RPA@r²SCAN gives Li1 N1 O1 Ti1 [Pmmn, no. 59] (remark: doubtful: it includes the strain energy of another functional's geometry) a formation energy of -2.13 eV/atom. r2SCAN gives LaPtSb [F-43m] a calculated band gap E<sub>g</sub> of 0.31 eV.